compound  space group  case  functional  remark  result
Ti6V6CrCu2  Fmmm  -  r2SCAN+rVV10  -  density of states within about 0.4 eV of the Fermi level 1.262 states/eV per atom
Hf<sub>4</sub>TiCN<sub>4</sub>  I4/m, no. 87  O incorporated on the N sublattice, substitution level 1/16  vdW-DF3-opt2  -  density of states within about 0.4 eV of the Fermi level 0.325 states/eV per atom
TiSnPt<sub>2</sub>Se<sub>8</sub>  P-1, no. 2  Cl incorporated on the Se sublattice (site 4 of 4), substitution level 1/16  DFT-LDA  -  density of states within about 0.4 eV of the Fermi level 0.299 states/eV per atom
ScTiO  P4/nmm, no. 129  -  optB86b-vdW  -  density of states within about 0.4 eV of the Fermi level 0.850 states/eV per atom
SrAuP  P-6m2  -  DFT (PBEsol)  -  density of states within about 0.4 eV of the Fermi level 0.249 states/eV per atom
HfTiMoSi6  P2  -  HISS  -  density of states within about 0.4 eV of the Fermi level 0.205 states/eV per atom
Sr<sub>2</sub>Zn<sub>3</sub>Al<sub>5</sub>  P-4m2, no. 115  neutral Zn on the Al site (site 2 of 4), 30-atom host supercell  DFT (PBEsol)  doubtful  density of states within about 0.4 eV of the Fermi level 0.366 states/eV per atom
TaNi5  F-43m  neutral Ni-on-Ta antisite, 24-atom cell  r2SCAN meta-GGA  -  density of states within about 0.4 eV of the Fermi level 0.998 states/eV per atom; spin polarisation near the Fermi level -37.05 %
Mn<sub>23</sub>C<sub>6</sub>  Fm-3m, no. 225  Pt incorporated on the Mn sublattice (3-fold site), substitution level 1/23  DFT-LDA  doubtful  density of states within about 0.4 eV of the Fermi level 1.248 states/eV per atom; spin polarisation near the Fermi level 0.55 %; net spin moment of the cell 4.248 μB; largest spin moment on one atom 0.871 μB
CoNi3Al2  P4mm  -  DFT (PBEsol)  -  density of states within about 0.4 eV of the Fermi level 1.064 states/eV per atom; spin polarisation near the Fermi level -22.31 %; largest spin moment on one atom 0.626 μB
La<sub>4</sub>CoBiSb  Amm2, no. 38  -  vdW-DF-cx  -  density of states within about 0.4 eV of the Fermi level 0.686 states/eV per atom; energy of mixing from La4CoBi2 and La4CoSb2 in the Cmmm structure 0.603 meV/atom
CaCuF<sub>5</sub>  P-1, no. 2  La incorporated on the Ca sublattice, substitution level 1/4  HSE06 hybrid DFT  not the ground state  density of states within about 0.4 eV of the Fermi level 0.051 states/eV per atom; spin polarisation near the Fermi level -100 %; net spin moment of the cell 7 μB; largest spin moment on one atom 1.242 μB